First-principles data

Tc5Co2 (R-3m) | r2SCAN | formation energy: 0.16 eV/atom
tetragonal CuMg2GaTe4 (No. 121) | r2SCAN+rVV10 | formation energy: -0.63 eV/atom
L-antimony(III) oxyfluoride | HSE06+D3 | formation energy: -1.79 eV/atom
Nb3AuZn (P213) | r2SCAN | formation energy: -0.13 eV/atom
monoclinic RbC2O2 (No. 12) | r2SCAN | formation energy: -1.11 eV/atom
alpha-LiBi | r2SCAN | formation energy: -0.41 eV/atom
Cu11Ga3 (Amm2) | r2SCAN | formation energy: -0.09 eV/atom
orthorhombic In3PS3 (No. 31) | r2SCAN+rVV10 | formation energy: -0.59 eV/atom
trigonal SnSb2Te3 (No. 156) | r2SCAN+rVV10 | formation energy: -0.16 eV/atom
monoclinic Au2GaTe3 (No. 9) | r2SCAN | formation energy: -0.18 eV/atom
cubic InSn7 (No. 215) | r2SCAN | formation energy: 0.03 eV/atom
K2Sb4S7 (C2/c) | r2SCAN | formation energy: -0.66 eV/atom
Sc7InAl24N32 (Cmm2) | r2SCANh | formation energy: -1.53 eV/atom
PrNiGe3 (Cmmm) | r2SCAN | formation energy: -0.63 eV/atom
hexagonal YPd6Si4 (No. 187) | r2SCAN | formation energy: -0.80 eV/atom
UV2O6 (P-31m) | r2SCAN | formation energy: -3.01 eV/atom